r²SCAN run on amorphous InGaZnO4 quenched at 270 K/ps, Ga atom (bonded to 5 O; to 4 O without the defect; 3.57 Å from the defect) at interstitial H (charge -1; as a hydroxyl; nearest metals Zn at 2.4 Å, Ga at 2.4 Å, Ga at 2.8 Å, Ga at 3.4 Å and Ga at 3.6 Å) (remark: such values missed their lab check; a learned potential made the glass; metals trap two of the electrons, and in HSE06 such forms are almost never as stable as charge +1; includes a lasting rearrangement of the glass) finished: nuclear quadrupole coupling constant C_Q of ⁷¹Ga = -25.1 MHz, asymmetry parameter η of the electric field gradient tensor = 0.16